Calculated properties

| Compound | Case | Method | Remark | Fluorine binding energy with respect to interstitial F 6.3 Å into amorphous InGaZnO4 (positive = bound), Fermi level at the valence-band maximum of amorphous InGaZnO4 [eV] | EB, positive when bound, relative to interstitial F 6.3 Å deep in amorphous InGaZnO4, EF at the centre of the amorphous InGaZnO4 gap [eV] |
|---|---|---|---|---|---|
| V_O with added F near the a-Al2O3/a-InGaZnO4 interface | 2.5 Å into the amorphous InGaZnO4 from interface 2 | DFT-r2SCAN | one site in one model; a nearby site is lower; a lower state of another sort isn't counted; a lower structure may be missing; not checked against measurements | 0.91 | 1.69 |